Task: estimate the PBEsol ΔSCF on r2SCAN+rVV10 geometries result for an N atom (in C6H18N3Sn; bonded to 2 C and Sn; one of 2 alike) of the adsorbed product of the step O-H* + Sn(NMe2)4 → O-Sn(NMe2)3* + HNMe2 on hydroxylated monoclinic HfO2 (001) facet with 7.6 μ-OH groups per nm² (surface coverage 0.95 nm⁻²) (remark: its lab check passed, but had no case like this; the product may have lower forms).
Answer: N 1s core-level binding energy (CLBE, from the surface's pre-adsorption vacuum level, aligned to one measured peak) 402.55 eV

Q: What does HSE06 give for As on N's site next to interstitial H in wurtzite GaN in P63mc (net spin 1 μB at charge 0 and 0 μB at charge -1, in a metastable form at charge 0) (remark: one charge is never the lowest (negative U))?
A: The mass-weighted atomic displacement between the relaxed 0 and -1 charge states is 1.81 amu^½ Å and the maximum atomic displacement between charge states 0 and -1 is 0.19 Å.

Q: What does transition-state theory on r2SCAN+rVV10 give for the reaction O-H* + WCl5 → O-WCl4* + HCl at a full inhibitor layer of bis(dimethylamino)dimethylsilane (bound by SiMe2(NMe2)2 + H* → SiC4H12N* + C2H7N; 2.1 per nm²) on amorphous SiO2 with 4.1 OH/nm² (1.45 nm² periodic slab, gas held at 10 Pa) (remark: not checked against measurements; an unconfirmed saddle; one patch of a glass that a learned potential made; the slab has a lower form; with estimated vibrations)?
A: The Arrhenius activation energy of the reaction from the adsorbed state at 400 °C is 1.13 eV, the log10 of the prefactor of the reaction from the adsorbed state in s⁻¹ at 400 °C is 13.2, the decadic logarithm of the rate coefficient in s⁻¹ for reaction out of the adsorbed state at 400 °C is 4.8, the log10 k_r (reverse reaction, k_r in s⁻¹) at 400 °C is 11.5 and the log10 of the reactive sticking probability at 400 °C is -4.9.

Q: What does optB88-vdW//rev-vdW-DF2 give for cyclo[CH(SiH3)CHCHCHCH] adsorbed on Si/Ti-terminated C54-TiSi2(131) (axes a < b < c) (remark: the same calculation in rev-vdW-DF2 missed its lab check on binding energies)?
A: The Gibbs adsorption energy within the harmonic approximation at 200 °C and 10 Pa is -0.74 eV, the Gibbs adsorption energy within the harmonic approximation at 300 °C and 10 Pa is -0.43 eV and the Gibbs adsorption energy within the harmonic approximation at 400 °C and 10 Pa is -0.12 eV.

Task: estimate the transition-state theory on ωB97M-V//r2SCAN+rVV10 result for the reaction Ru(EtCp)2 → Ru(EtCp)* + EtCp* (Ru(EtCp)2 = bis(ethylcyclopentadienyl)ruthenium) on hydroxylated m-ZrO2(-111) slab carrying 4.5 bridging OH per nm² (1.33 nm² periodic slab, gas held at 10 Pa) (remark: r2SCAN+rVV10 missed its lab check on sticking probabilities; the product can fall back, so it assumes a further step that takes 1 s; the saddle may be that of another motion; with estimated vibrations).
Answer: log10(r_net / s⁻¹) per site at 150 °C, competing reactions neglected -25.4, log10(r_net / s⁻¹) per site at 250 °C, competing reactions neglected -23.4, log10(r_net / s⁻¹) per site at 350 °C, competing reactions neglected -22.0 and log10(r_net / s⁻¹) per site at 450 °C, competing reactions neglected -21.0

Task: estimate the HSE06 ΔSCF on r2SCAN geometries result for a Zn atom (neighbours O at 1.85, 1.93, 2.02 and 2.07 Å; nearest metal Ga at 2.93 Å) in non-crystalline InGaZnO4 (undefected host, quenched structure no. 4) (remark: not checked against measurements; a learned potential made the glass).
Answer: Zn 2p chemical shift in binding energy, referenced to the average of all Zn sites in the defect-free film -0.09 eV

Q: What does r2SCAN give for an In atom (bonded to 5 O and 1 H; to 5 O without the defect; 1.89 Å from the defect) at an O vacancy holding two H (charge 0; as two H on metals; the missing O was bonded to 3 In and 1 Zn; nearest metals In at 2.0 Å, In at 2.5 Å, Zn at 2.5 Å, In at 2.7 Å and In at 2.8 Å) in amorphous In-Ga-Zn-O (In:Ga:Zn = 5:1:3) (remark: not checked against measurements; a learned potential made the glass; includes a lasting rearrangement of the glass; with the core hole its sign may differ)?
A: The initial-state ΔBE(In 1s) vs. the In mean in the defect-free film is 0.50 eV and the In 1s binding energy shift in the initial-state approximation, relative to the same atom without the defect is 0.81 eV.

Task: estimate the r2SCAN with a full core hole result for an O atom (neighbours Ga at 1.82 Å (which has 4 O), Zn at 1.92 Å (4 O), In at 2.15 Å (4 O); 2.68 Å from the defect) at an O vacancy (charge +2; the missing O was bonded to 2 Ga and 1 Zn; nearest metals Zn at 2.6 Å, Ga at 3.0 Å, Zn at 3.1 Å, Ga at 3.1 Å and In at 3.1 Å) in amorphous In-Ga-Zn-O (In:Ga:Zn = 1:1:4) (smeared by 1 eV, energy axis anchored to the peak position measured for ZnO) (remark: not checked against measurements; a learned potential made the glass; includes a lasting rearrangement of the glass).
Answer: oxygen K-edge photoabsorption cross section at peak 1 of 2 1.08 Mb and oxygen K-edge photoabsorption cross section at peak 2 of 2 0.44 Mb